Relaxed structures from a DFT study of interstitial P in Bi3SbTe6 (R-3m)

They can include metastable forms and reference structures, such as a clean host or a free molecule. Learned potentials proposed many of the starting structures, and made any amorphous part.

A periodic cell (Bi18PSb6Te36, charge +4, atomic moments summing to 0.6 μB), relaxed in r2SCAN+rVV10 with forces of up to 0.11 eV/Å left:
61
Lattice="-4.3691 -2.5225 -10.4233 8.7383 5.045 -10.4233 0 -15.1351 0" pbc="T T T"
Te 4.35 -5.042 -20.801
Sb 4.354 -7.384 -18.979
Bi 4.367 -0.109 -18.969
Te 4.382 -10.091 -17.164
Te 2.265 -6.327 -17.079
Te 2.24 1.293 -17.116
Te 4.323 -2.489 -17.01
P 4.39 -12.599 -16.369
Te 0.002 -5.033 -14.292
Te -0.024 -12.682 -14.157
Te 2.251 -8.823 -14.188
Te 6.529 -8.803 -14.201
Te 4.382 -5.115 -14.225
Te 2.11 -1.249 -14.156
Te 6.588 -1.206 -14.189
Te 4.338 2.503 -13.891
Sb 4.44 -7.584 -12.551
Sb -0.053 -15.164 -12.509
Bi -2.223 -11.313 -12.519
Bi 0.022 -7.539 -12.533
Bi -2.115 -3.796 -12.486
Bi 2.196 -3.837 -12.518
Bi 6.588 -3.777 -12.532
Bi 6.716 3.877 -12.352
Bi 1.967 -11.239 -12.322
Bi 4.356 -0.246 -12.321
Te -2.187 -13.82 -10.433
Te 4.351 -10.095 -10.43
Te -0.074 -10.039 -10.406
Te -2.158 -6.33 -10.439
Te 2.176 -6.325 -10.377
Te 6.547 -6.271 -10.437
Te 0.044 -2.55 -10.435
Te 4.376 -2.613 -10.405
Te -4.339 -2.505 -10.435
Te 2.191 1.266 -10.353
Te 6.537 1.25 -10.431
Sb 0.147 -5.148 -8.556
Sb 4.204 2.428 -8.555
Bi 6.457 -8.775 -8.544
Bi -2.048 -1.184 -8.521
Bi -0.044 -12.587 -8.321
Bi 2.169 -8.876 -8.315
Bi -2.237 -8.771 -8.262
Bi 4.393 -5.12 -8.261
Bi 2.184 -1.312 -8.322
Bi 6.504 -1.249 -8.316
Te -2.289 -11.369 -6.664
Te 2.246 -11.428 -6.663
Te 0.021 -7.487 -6.655
Te 2.115 -3.865 -6.667
Te -2.181 -3.773 -6.739
Te 4.331 0.093 -6.659
Te 4.374 -7.626 -6.583
Te 0.003 0.001 -6.612
Te 0.01 -10.091 -3.866
Te 2.127 -6.257 -3.805
Te 0.007 -2.558 -3.781
Te 2.238 1.293 -3.774
Bi 0.026 -12.545 -2.06
Sb 0.019 -4.977 -2.13

A periodic cell (Bi18PSb6Te36, charge +3), relaxed in r2SCAN+rVV10 with forces of up to 0.25 eV/Å left:
61
Lattice="-4.3691 -2.5225 -10.4233 8.7383 5.045 -10.4233 0 -15.1351 0" pbc="T T T"
Bi 4.38 0.151 -18.959
Sb 4.355 -7.591 -18.815
Te 4.396 -2.516 -17.196
Te 4.369 -10.019 -17.054
Te 2.244 -6.368 -17.086
Te 2.16 1.173 -17.072
P 5.963 -3.666 -15.502
Te -0.026 -12.678 -14.253
Te 0.029 -5.02 -14.29
Te 4.41 2.466 -14.306
Te 2.308 -8.826 -14.193
Te 6.509 -8.847 -14.165
Te 2.097 -1.198 -14.182
Te 4.384 -5.053 -14.097
Te 6.489 -1.457 -14.126
Bi 2.221 -11.425 -12.589
Bi -2.167 -3.72 -12.594
Sb -0.021 -15.088 -12.463
Bi -2.168 -11.355 -12.511
Bi 0.078 -7.57 -12.541
Bi 4.307 0.01 -12.454
Bi 6.597 3.696 -12.53
Bi 2.043 -3.685 -12.444
Sb 4.431 -7.824 -12.3
Bi 6.582 -3.855 -12.125
Te -2.207 -6.286 -10.578
Te 0.053 -10.114 -10.508
Te 4.394 -10.132 -10.488
Te 2.194 -6.303 -10.452
Te -0.032 -2.484 -10.466
Te -2.198 -13.864 -10.441
Te -4.346 -10.096 -10.427
Te 6.561 -6.416 -10.351
Te 4.313 -2.515 -10.353
Te 6.568 1.223 -10.433
Te 2.193 1.254 -10.45
Bi -2.087 -8.815 -8.604
Bi 6.472 -1.378 -8.456
Bi 0.023 -12.648 -8.443
Bi 2.223 -8.841 -8.427
Bi 4.365 -5.112 -8.368
Sb 0.052 -5 -8.397
Bi -2.206 -16.347 -8.338
Bi 6.521 -8.867 -8.271
Bi 2.096 -1.25 -8.325
Sb 4.377 2.423 -8.31
Te -2.208 -11.306 -6.776
Te 0.022 -7.483 -6.781
Te 2.23 -11.386 -6.701
Te -2.124 -3.82 -6.712
Te 2.119 -3.83 -6.665
Te -0.032 -15.11 -6.569
Te 4.338 -7.589 -6.578
Te 4.37 0.013 -6.648
Te 2.243 -13.793 -3.835
Te 2.162 -6.278 -3.781
Te 0.033 -2.628 -3.809
Te -0.107 -10.082 -3.743
Bi 0.022 -12.596 -2.089
Sb 0.171 -4.998 -1.961
Te 0.004 -15.126 -0.006

A periodic cell (Bi18PSb6Te36, charge +2, atomic moments summing to 0.6 μB), relaxed in r2SCAN+rVV10 with forces of up to 0.26 eV/Å left:
61
Lattice="-4.3691 -2.5225 -10.4233 8.7383 5.045 -10.4233 0 -15.1351 0" pbc="T T T"
Sb 4.41 -7.435 -18.884
Bi 4.355 -0.031 -18.778
Te 4.518 -9.993 -17.162
Te 2.277 -6.353 -17.05
Te 2.125 1.21 -17.056
Te 4.368 -2.519 -16.985
P 6.504 -10.693 -15.662
Te 0.003 -5.042 -14.264
Te 0.021 -12.67 -14.201
Te 4.386 -5.143 -14.173
Te 2.157 -1.223 -14.212
Te 2.246 -8.785 -14.115
Te 6.616 -1.227 -14.149
Te 4.344 2.503 -14.117
Te 6.433 -8.78 -13.995
Bi 2.225 -3.776 -12.554
Bi 2.132 -11.372 -12.452
Bi -2.167 -11.294 -12.541
Bi -0.029 -7.528 -12.483
Bi -2.156 -3.79 -12.472
Bi 6.583 -3.812 -12.474
Sb 0.054 -0.006 -12.472
Bi 4.366 -0.034 -12.42
Sb 4.194 -7.483 -12.253
Bi 6.478 3.72 -12.251
Te -2.153 -13.814 -10.494
Te 0.061 -2.552 -10.473
Te -4.353 -10.086 -10.393
Te -0.011 -10.049 -10.391
Te -2.189 -6.283 -10.4
Te 2.17 -6.293 -10.409
Te 6.578 -6.322 -10.393
Te 4.417 -2.576 -10.418
Te 6.554 1.222 -10.365
Te 2.2 1.258 -10.412
Te 8.733 5.037 -10.422
Te 4.326 -10.061 -10.3
Bi -2.117 -1.272 -8.658
Bi 0.047 -12.524 -8.39
Bi 6.448 -8.919 -8.406
Bi 2.271 -1.303 -8.431
Bi -2.193 -8.78 -8.348
Bi 2.142 -8.785 -8.271
Bi 4.402 -5.076 -8.332
Sb -0.02 -5.031 -8.318
Bi 6.563 -1.291 -8.295
Sb 4.352 2.48 -8.322
Te -2.215 -11.357 -6.677
Te -2.093 -3.723 -6.725
Te 0.001 -0.004 -6.717
Te 2.233 -11.377 -6.618
Te 4.387 -7.586 -6.562
Te -0.031 -7.47 -6.574
Te 2.145 -3.804 -6.649
Te 4.359 0.039 -6.623
Te 0.042 -10.094 -3.827
Te 2.126 -6.235 -3.799
Te 2.27 1.285 -3.758
Te -0.102 -2.586 -3.654
Bi 0.162 -12.551 -1.978
Sb 0.008 -5.045 -1.997

A periodic cell (Bi18PSb6Te36, charge +2, atomic moments summing to 0.6 μB), relaxed in r2SCAN+rVV10 with forces of up to 0.21 eV/Å left:
61
Lattice="-4.3691 -2.5225 -10.4233 8.7383 5.045 -10.4233 0 -15.1351 0" pbc="T T T"
Te 4.371 -5.026 -20.833
Bi 4.465 0.064 -19.031
Sb 4.304 -7.526 -18.718
Te 4.368 -2.506 -17.164
Te 2.208 1.204 -17.213
Te 4.371 -10.04 -17.096
Te 2.227 -6.308 -17.049
P 3.895 -0.583 -15.567
Te 0.039 -5.056 -14.261
Te -0.019 -12.669 -14.152
Te 2.284 -8.811 -14.227
Te 6.493 -8.813 -14.24
Te 4.398 -5.115 -14.165
Te 4.342 2.435 -14.179
Te 6.562 -1.154 -14.084
Te 2.079 -1.299 -14.028
Bi 2.239 -11.355 -12.504
Bi -2.211 -11.298 -12.507
Bi 0.052 -7.589 -12.549
Sb 4.425 -7.589 -12.453
Bi -2.156 -3.768 -12.514
Bi 6.594 -3.767 -12.472
Bi 6.577 3.792 -12.505
Bi 2.211 -3.987 -12.394
Sb -0.202 -14.983 -12.286
Bi 4.391 0.021 -12.205
Te -2.212 -13.838 -10.455
Te -2.094 -6.304 -10.462
Te 2.12 -13.84 -10.379
Te 0.024 -10.1 -10.401
Te 4.378 -10.094 -10.442
Te 2.23 -6.371 -10.42
Te 6.566 -6.283 -10.447
Te 4.365 -2.574 -10.369
Te 0.007 -2.523 -10.427
Te 6.559 1.275 -10.427
Bi -2.022 -8.883 -8.521
Sb 4.337 -12.628 -8.425
Bi 6.543 -8.786 -8.434
Sb 0.032 -5.056 -8.431
Bi -2.157 -1.25 -8.376
Bi 2.15 -1.27 -8.367
Bi 6.44 -1.27 -8.434
Bi -0.022 -12.647 -8.286
Bi 2.23 -8.885 -8.303
Bi 4.347 -5.11 -8.306
Te 0.021 -7.506 -6.682
Te -2.083 -3.813 -6.736
Te 4.361 0.089 -6.666
Te 2.256 -11.412 -6.621
Te -2.248 -11.342 -6.645
Te 4.4 -7.604 -6.561
Te 2.144 -3.816 -6.647
Te -0.006 -0.026 -6.567
Te 0.001 -10.025 -3.878
Te 2.126 -6.251 -3.797
Te 0.01 -2.598 -3.772
Te 2.236 -13.804 -3.747
Bi -0.047 -12.546 -2.133
Sb 0.065 -5.046 -2.014
Te 0.018 -15.081 -0.073

A periodic cell (Bi18PSb6Te36, charge +1), relaxed in r2SCAN+rVV10:
61
Lattice="-4.3691 -2.5225 -10.4233 8.7383 5.045 -10.4233 0 -15.1351 0" pbc="T T T"
Te 4.381 -5.178 -20.782
Sb 4.352 -7.626 -18.783
Bi 4.351 -0.053 -18.766
Te 2.104 -13.917 -17.076
Te 4.361 -10.095 -17.059
Te 2.233 -6.368 -17.088
Te 4.344 -2.562 -16.983
Te 4.353 -12.616 -14.262
Te 0.059 -4.922 -14.343
Te 0.024 -12.621 -14.181
Te 6.5 -8.834 -14.186
Te 2.205 -8.75 -14.192
Te 4.365 -5.101 -14.214
Te 6.594 -1.286 -14.169
Te 2.152 -1.189 -14.17
Bi -2.192 -11.362 -12.485
Bi 2.205 -11.303 -12.501
Sb 4.374 -7.559 -12.467
Bi 6.562 -3.848 -12.481
Bi 2.214 -3.727 -12.457
Bi 4.387 0.015 -12.473
Sb 0.13 -15.047 -12.364
Bi 6.462 -11.38 -12.448
Bi -0.027 -7.58 -12.413
Bi -2.436 -4.021 -12.203
Te 2.197 -13.823 -10.452
Te -0.008 -10.033 -10.473
Te 4.358 -10.018 -10.451
Te 6.596 -6.365 -10.452
Te 2.192 -6.264 -10.468
Te -0.047 -2.526 -10.494
Te 4.396 -2.538 -10.457
Te -2.179 -13.89 -10.43
Te 8.676 -10.095 -10.404
Te 6.552 1.247 -10.399
Te -2.23 -6.507 -10.281
Bi 2.153 -1.269 -8.488
Bi -0.049 -12.634 -8.381
Sb 4.389 -12.548 -8.443
Bi 2.154 -8.774 -8.419
Sb -0.03 -5.072 -8.399
Bi 4.345 -5.06 -8.379
Bi -2.204 -1.276 -8.388
Bi 6.588 -1.291 -8.389
Bi -2.226 -8.914 -8.274
Bi 6.476 -8.806 -8.309
Te 2.232 -11.3 -6.756
Te 4.377 0.114 -6.811
Te 0.002 -7.486 -6.654
Te -2.118 -3.83 -6.671
Te 2.127 -3.793 -6.718
Te 0.02 0.002 -6.667
Te -2.264 -11.49 -6.587
Te 4.318 -7.553 -6.581
P 2.414 -0.784 -4.334
Te 2.459 -13.44 -3.981
Te 0.014 -10.112 -3.84
Te 2.097 -6.273 -3.725
Te -0.122 -2.808 -3.61
Bi 0.005 -12.606 -2.072
Sb -0.084 -5.204 -1.938

A periodic cell (Bi18PSb6Te36, charge +1), relaxed in r2SCAN+rVV10:
61
Lattice="-4.3691 -2.5225 -10.4233 8.7383 5.045 -10.4233 0 -15.1351 0" pbc="T T T"
Sb 4.359 -7.564 -18.811
Bi 4.623 0.068 -18.653
Te 4.369 -10.049 -17.096
Te 2.233 -6.326 -17.063
Te 4.446 -2.534 -17.071
Te 1.564 -13.627 -16.948
P 3.639 0.517 -16.097
Te 0.037 -5.057 -14.259
Te 4.366 2.449 -14.321
Te 2.264 -8.823 -14.213
Te 6.553 -8.83 -14.202
Te 4.377 -5.118 -14.202
Te 6.593 -1.214 -14.16
Te 2.093 -1.221 -14.056
Te -0.101 -12.688 -14.049
Bi 2.16 -11.326 -12.469
Bi 0.03 -7.557 -12.484
Sb 4.397 -7.585 -12.499
Bi -2.114 -3.82 -12.463
Bi 2.189 -3.83 -12.459
Bi 6.585 -3.784 -12.514
Bi -2.24 -11.344 -12.412
Sb -0.083 -0.057 -12.397
Bi 6.668 3.81 -12.428
Bi 4.426 0.014 -12.34
Te 4.392 -10.126 -10.461
Te 2.277 -6.38 -10.47
Te 6.577 -6.295 -10.459
Te -2.239 -13.883 -10.371
Te 0.039 -10.123 -10.449
Te -2.113 -6.339 -10.44
Te 0.02 -2.566 -10.396
Te 4.386 -2.531 -10.404
Te 8.694 -2.516 -10.394
Te 2.153 1.244 -10.388
Te 6.595 1.297 -10.367
Sb 4.232 2.4 -8.551
Bi 6.557 -8.753 -8.466
Sb 0.152 -5.107 -8.466
Bi -2.166 -8.865 -8.401
Bi 2.217 -8.857 -8.384
Bi 4.406 -5.066 -8.371
Bi 2.195 -1.304 -8.363
Bi 6.556 -1.255 -8.386
Bi -0.051 -12.637 -8.339
Bi -2.117 -1.235 -8.343
Te 2.183 -11.416 -6.694
Te 0.04 -7.535 -6.689
Te 2.191 -3.857 -6.664
Te -1.812 -3.839 -6.697
Te 4.372 0.075 -6.677
Te -2.257 -11.389 -6.637
Te 4.391 -7.565 -6.633
Te 0.019 -0.013 -6.58
Te 0.017 -10.083 -3.844
Te 2.121 -6.294 -3.744
Te 0.056 -2.599 -3.748
Te 2.257 1.279 -3.748
Bi 0.006 -12.586 -2.059
Sb 0.031 -5.055 -2.037
Te 0.018 -0.007 -0.049

A periodic cell (Bi18PSb6Te36, atomic moments summing to 0.6 μB), relaxed in r2SCAN+rVV10:
61
Lattice="-4.3691 -2.5225 -10.4233 8.7383 5.045 -10.4233 0 -15.1351 0" pbc="T T T"
Te 4.381 -12.6 -20.747
Sb 4.335 -7.509 -18.839
Bi 4.345 -0.006 -18.727
Te 4.221 -10.034 -17.231
Te 2.096 -13.888 -17.064
Te 2.228 -6.35 -17.029
Te 4.337 -2.533 -16.947
Te 6.641 -9.386 -15.402
Te -0.015 -4.994 -14.261
Te -0.026 -12.653 -14.195
Te 4.355 -12.552 -14.164
Te 4.389 -5.135 -14.179
Te 2.125 -1.211 -14.182
Te 6.619 -1.184 -14.197
Te 2.267 -8.761 -14.143
P 6.439 -8.713 -13.089
Sb -0.005 -15.112 -12.456
Bi -2.189 -11.283 -12.489
Bi 2.144 -11.331 -12.459
Bi -0.01 -7.498 -12.462
Bi -2.199 -3.783 -12.462
Bi 2.2 -3.767 -12.506
Bi 6.605 -3.743 -12.511
Bi 4.379 0.039 -12.47
Sb 4.276 -7.47 -12.293
Bi 6.449 -11.336 -12.207
Te 4.453 -2.561 -10.489
Te -2.137 -13.787 -10.386
Te -0.043 -10.001 -10.433
Te -2.217 -6.274 -10.426
Te 6.534 -6.242 -10.352
Te -0.002 -2.511 -10.435
Te 2.205 1.27 -10.45
Te 4.2 -10.1 -10.328
Te 2.063 -6.228 -10.307
Te 6.529 1.219 -10.311
Bi 2.307 -1.319 -8.536
Bi 0.068 -12.543 -8.414
Bi 6.409 -8.851 -8.431
Bi -2.16 -1.253 -8.446
Bi -2.239 -8.813 -8.319
Bi 2.095 -8.779 -8.279
Sb -0.06 -5.018 -8.347
Bi 4.316 -5.048 -8.305
Bi 6.561 -1.278 -8.308
Sb 4.347 2.505 -8.349
Te 0.258 0.005 -6.827
Te -2.212 -11.371 -6.67
Te 2.235 -11.35 -6.596
Te -0.076 -7.452 -6.581
Te 4.322 -7.549 -6.564
Te 2.079 -3.764 -6.647
Te -2.172 -3.723 -6.622
Te 4.356 0.03 -6.64
Te 0.015 -10.103 -3.824
Te 2.122 -6.211 -3.781
Te 2.195 -13.811 -3.717
Te -0.119 -2.466 -3.669
Sb 0.034 -4.968 -2.026
Bi 0.064 -12.494 -1.895
Te -0.002 -7.508 -0.021

A periodic cell (Bi18PSb6Te36, charge -1), relaxed in r2SCAN+rVV10 with forces of up to 0.11 eV/Å left:
61
Lattice="-4.3691 -2.5225 -10.4233 8.7383 5.045 -10.4233 0 -15.1351 0" pbc="T T T"
Te 4.294 -5.058 -20.735
Bi 4.383 -0.095 -18.881
Sb 4.309 -7.571 -18.755
Te 2.214 1.151 -17.23
Te 4.352 -10.042 -17.02
Te 2.165 -6.327 -17.048
Te 4.341 -2.541 -17.007
Te 0.817 -12.207 -14.722
Te -0.006 -5.058 -14.266
Te 6.494 -8.806 -14.17
Te 4.333 -5.052 -14.187
Te 6.591 -1.245 -14.202
Te 2.005 -1.127 -14.182
Te 4.494 2.564 -14.204
Te 2.331 -8.727 -14.137
P -1.171 -13.391 -13.982
Bi -0.002 -7.594 -12.496
Bi 2.129 -3.715 -12.503
Bi 4.331 0.024 -12.494
Sb -0.215 -15.194 -12.389
Bi -2.301 -11.497 -12.397
Bi 2.338 -11.269 -12.398
Sb 4.382 -7.491 -12.436
Bi -2.187 -3.909 -12.431
Bi 6.485 -3.754 -12.437
Bi 6.619 3.758 -12.449
Te 2.134 -13.878 -10.452
Te 2.178 -6.278 -10.481
Te 6.585 1.214 -10.488
Te -0.014 -10.138 -10.448
Te 4.464 -10.038 -10.402
Te -2.136 -6.432 -10.437
Te 6.563 -6.258 -10.385
Te -4.315 -2.554 -10.387
Te 4.303 -2.439 -10.446
Te -2.286 -13.934 -10.291
Te -0.043 -2.643 -10.288
Bi 4.308 -5.015 -8.455
Sb 4.33 2.485 -8.514
Bi -0.049 -12.655 -8.399
Bi 2.15 -8.831 -8.442
Bi 6.567 -8.824 -8.396
Sb -0.025 -5.074 -8.392
Bi -2.213 -8.869 -8.315
Bi -2.205 -1.319 -8.289
Bi 2.131 -1.264 -8.336
Bi 6.522 -1.278 -8.343
Te 2.258 -11.401 -6.801
Te 4.352 -7.469 -6.734
Te 2.109 -3.837 -6.658
Te 4.318 0.112 -6.653
Te -2.249 -11.412 -6.623
Te 0.016 -7.596 -6.618
Te -2.138 -3.904 -6.637
Te -0.02 -0.01 -6.564
Te 2.164 -6.42 -3.766
Te 0.03 -2.658 -3.762
Te -0.145 -10.095 -3.739
Te 2.146 1.126 -3.672
Sb 0.037 -5.124 -2.06
Bi -0.071 -12.638 -1.994

A periodic cell (Bi18PSb6Te36, charge -1), relaxed in r2SCAN+rVV10:
61
Lattice="-4.3691 -2.5225 -10.4233 8.7383 5.045 -10.4233 0 -15.1351 0" pbc="T T T"
Sb 4.361 -7.493 -18.924
Bi 4.378 -0.029 -18.837
Te 4.429 -9.847 -17.231
Te 2.03 1.169 -17.192
Te 2.239 -6.387 -17.069
Te 4.313 -2.492 -16.984
Te 4.433 -12.557 -15.516
Te 0.038 -5.07 -14.286
Te 0.054 -12.689 -14.156
Te 2.292 -8.924 -14.164
Te 6.511 -8.862 -14.177
Te 4.395 -5.128 -14.234
Te 2.148 -1.185 -14.156
Te 6.532 -1.13 -14.169
P 4.361 2.513 -13.13
Bi -2.19 -11.328 -12.509
Bi 0.059 -7.575 -12.524
Sb 4.378 -7.565 -12.468
Bi -2.165 -3.797 -12.522
Bi 2.203 -3.807 -12.507
Bi 6.579 -3.735 -12.524
Sb 0.006 -0.001 -12.43
Bi 2.11 -11.369 -12.252
Bi 4.324 -0.063 -12.257
Bi 6.635 3.828 -12.292
Te -2.195 -13.819 -10.466
Te 2.258 -6.362 -10.528
Te -2.165 -6.306 -10.469
Te 6.565 -6.294 -10.468
Te 0.04 -2.565 -10.465
Te -4.259 -2.46 -10.376
Te 2.053 1.18 -10.378
Te 4.374 -10.056 -10.342
Te -0.111 -10.049 -10.315
Te 4.351 -2.644 -10.317
Te 6.587 1.242 -10.345
Sb 0.055 -5.095 -8.489
Bi 6.537 -8.81 -8.415
Bi -2.076 -1.198 -8.425
Sb 4.315 2.484 -8.422
Bi -0.051 -12.615 -8.323
Bi -2.245 -8.792 -8.349
Bi 2.152 -8.839 -8.319
Bi 4.372 -5.118 -8.346
Bi 2.156 -1.31 -8.323
Bi 6.529 -1.29 -8.318
Te -1.957 -3.849 -6.799
Te -2.29 -11.352 -6.659
Te 2.129 -3.879 -6.655
Te 2.222 -11.378 -6.645
Te 4.373 -7.637 -6.561
Te -0.04 -7.492 -6.644
Te 4.362 0.038 -6.642
Te 0.02 0.012 -6.523
Te -0.002 -10.047 -3.864
Te 2.127 -6.249 -3.81
Te -0.047 -2.547 -3.755
Te 2.236 1.29 -3.791
Bi -0.001 -12.592 -2.097
Sb 0.01 -5.042 -2.047
Te -0.009 -7.476 -0.109

A periodic cell (Bi18PSb6Te36, charge +3), relaxed in r2SCAN+rVV10 with forces of up to 0.18 eV/Å left:
61
Lattice="-4.3691 -2.5225 -10.4233 8.7383 5.045 -10.4233 0 -15.1351 0" pbc="T T T"
Te 4.363 -5.04 -20.812
Sb 4.394 -7.444 -18.883
Bi 4.353 -0.027 -18.756
Te 4.605 -9.992 -17.162
Te 2.119 1.212 -17.05
Te 2.271 -6.371 -17.033
Te 4.365 -2.499 -16.95
Te -0.004 -5.019 -14.28
Te 0.018 -12.663 -14.197
Te 4.38 -5.143 -14.178
Te 2.149 -1.2 -14.196
Te 4.347 -12.618 -14.1
Te 2.236 -8.786 -14.114
Te 6.607 -1.213 -14.129
Te 6.45 -8.846 -14.024
Bi 2.219 -3.772 -12.567
Bi -2.159 -11.285 -12.541
Bi -0.036 -7.494 -12.515
Bi -2.165 -3.788 -12.484
Bi 6.631 -3.844 -12.527
Sb 0.043 0.004 -12.464
Bi 2.125 -11.359 -12.439
Bi 4.37 -0.029 -12.4
Sb 4.195 -7.473 -12.267
Bi 6.465 3.703 -12.224
Te -2.181 -13.797 -10.497
Te 0.067 -2.567 -10.491
Te 2.173 -13.868 -10.376
Te -0.025 -10.022 -10.38
Te -2.194 -6.274 -10.405
Te 2.185 -6.3 -10.433
Te 6.571 -6.32 -10.403
Te 4.405 -2.569 -10.372
Te -4.362 -2.523 -10.413
Te 4.329 -10.049 -10.281
Te 6.549 1.209 -10.329
Bi -2.125 -1.284 -8.719
Bi 2.325 -1.41 -8.508
Bi -0.016 -12.439 -8.421
Bi 6.462 -8.925 -8.401
Bi -2.218 -8.755 -8.337
Bi 4.415 -5.121 -8.311
Sb -0.02 -5.046 -8.34
Bi 6.572 -1.287 -8.251
Sb 4.34 2.476 -8.323
Bi 2.146 -8.788 -8.246
Te -0.023 -15.093 -6.684
Te -2.25 -11.332 -6.673
Te 2.145 -3.834 -6.663
Te -2.063 -3.708 -6.749
Te 2.209 -11.378 -6.619
Te -0.039 -7.463 -6.572
Te 4.331 0.027 -6.632
Te 4.398 -7.605 -6.54
P -2.05 -15.79 -5.32
Te 0.042 -10.098 -3.846
Te 2.106 -6.223 -3.795
Te 2.273 1.294 -3.76
Te -0.114 -2.586 -3.633
Bi 0.144 -12.568 -1.997
Sb 0.002 -5.056 -1.963

A periodic cell (Bi18PSb6Te36, charge +2, atomic moments summing to 0.5 μB), relaxed in r2SCAN+rVV10 with forces of up to 0.19 eV/Å left:
61
Lattice="-4.3691 -2.5225 -10.4233 8.7383 5.045 -10.4233 0 -15.1351 0" pbc="T T T"
Bi 4.387 0.17 -18.973
Sb 4.367 -7.602 -18.823
Te 4.33 -2.469 -17.242
Te 4.379 -10.037 -17.067
Te 2.25 -6.369 -17.09
Te 2.155 1.178 -17.088
P 5.881 -3.45 -15.512
Te 0.004 -5.045 -14.304
Te 4.4 2.472 -14.285
Te 0.006 -12.686 -14.227
Te 2.29 -8.834 -14.206
Te 6.492 -8.827 -14.176
Te 2.11 -1.236 -14.181
Te 4.399 -5.107 -14.081
Te 6.539 -1.365 -14.116
Bi -2.158 -3.72 -12.56
Sb -0.008 -15.12 -12.459
Bi -2.156 -11.363 -12.498
Bi 2.232 -11.415 -12.544
Bi 0.071 -7.577 -12.534
Bi 2.068 -3.77 -12.487
Bi 6.572 3.728 -12.509
Sb 4.377 -7.732 -12.377
Bi 4.301 0.009 -12.436
Bi 6.595 -3.863 -12.182
Te 0.044 -10.109 -10.47
Te -2.184 -6.293 -10.541
Te -0.008 -2.502 -10.462
Te -2.186 -13.876 -10.442
Te 4.389 -10.155 -10.424
Te -4.332 -10.1 -10.422
Te 6.555 -6.401 -10.386
Te 2.195 -6.332 -10.432
Te 4.31 -2.553 -10.373
Te 2.188 1.24 -10.441
Te 6.569 1.218 -10.443
Bi -2.108 -8.82 -8.555
Bi 6.425 -1.393 -8.484
Bi -2.185 -16.365 -8.352
Bi 0.003 -12.649 -8.395
Bi 2.219 -8.851 -8.408
Bi 4.361 -5.128 -8.354
Sb 0.05 -5.026 -8.412
Sb 4.371 2.482 -8.389
Bi 6.518 -8.873 -8.29
Bi 2.118 -1.246 -8.323
Te -2.215 -11.341 -6.755
Te 0.03 -7.478 -6.758
Te 2.247 -11.406 -6.681
Te -2.119 -3.833 -6.712
Te 2.121 -3.843 -6.668
Te 4.368 0.008 -6.668
Te -0.021 -15.128 -6.559
Te 4.353 -7.609 -6.565
Te 2.25 -13.809 -3.832
Te -0.059 -10.071 -3.765
Te 2.162 -6.284 -3.779
Te 0.028 -2.614 -3.783
Bi 0.021 -12.577 -2.108
Sb 0.167 -4.992 -1.973
Te 0.013 -15.107 -0.021

A periodic cell (Bi18PSb6Te36, charge +2, atomic moments summing to 0.5 μB), relaxed in r2SCAN+rVV10 with forces of up to 0.16 eV/Å left:
61
Lattice="-4.3691 -2.5225 -10.4233 8.7383 5.045 -10.4233 0 -15.1351 0" pbc="T T T"
Sb 4.347 -7.432 -18.973
Bi 4.354 -0.06 -18.913
Te 2.146 -13.894 -17.161
Te 4.401 -10.027 -17.162
Te 2.255 -6.349 -17.106
Te 4.311 -2.498 -17.015
P 4.496 -12.537 -16.231
Te -0.004 -5.048 -14.308
Te -0.02 -12.683 -14.176
Te 2.236 -8.844 -14.195
Te 6.517 -8.82 -14.182
Te 4.382 -5.132 -14.246
Te 2.115 -1.247 -14.178
Te 6.568 -1.209 -14.192
Te 4.377 -12.605 -13.782
Bi -2.228 -11.328 -12.537
Sb 4.399 -7.582 -12.525
Bi 0.006 -7.541 -12.536
Bi -2.114 -3.769 -12.518
Bi 2.182 -3.834 -12.536
Bi 6.577 -3.794 -12.536
Sb 0.022 0.011 -12.432
Bi 1.965 -11.265 -12.306
Bi 6.739 -11.243 -12.31
Bi 4.333 -0.233 -12.308
Te -2.188 -13.82 -10.466
Te -2.179 -6.32 -10.457
Te 6.544 -6.294 -10.456
Te 0.043 -2.553 -10.466
Te 4.351 -10.094 -10.417
Te -0.095 -10.044 -10.407
Te 2.182 -6.334 -10.431
Te 4.359 -2.627 -10.409
Te -4.299 -2.481 -10.401
Te 8.709 -2.514 -10.425
Te 2.132 1.232 -10.441
Te 6.54 1.249 -10.418
Bi 6.491 -8.811 -8.49
Sb 0.101 -5.131 -8.546
Bi -2.053 -1.185 -8.469
Sb 4.317 2.489 -8.417
Bi -0.023 -12.604 -8.349
Bi 2.164 -8.866 -8.344
Bi -2.259 -8.773 -8.305
Bi 4.379 -5.136 -8.306
Bi 2.181 -1.284 -8.35
Bi 6.507 -1.256 -8.343
Te -2.285 -11.374 -6.688
Te 2.238 -11.402 -6.658
Te -0.005 -7.487 -6.68
Te 2.111 -3.856 -6.69
Te -2.107 -3.788 -6.743
Te 4.36 -7.629 -6.589
Te 0.026 0.013 -6.593
Te 4.349 0.071 -6.648
Te -0.006 -10.088 -3.886
Te 2.115 -6.251 -3.821
Te -0.013 -2.559 -3.761
Te 2.245 1.296 -3.79
Bi 0.047 -12.557 -2.094
Sb 0.004 -5.006 -2.104
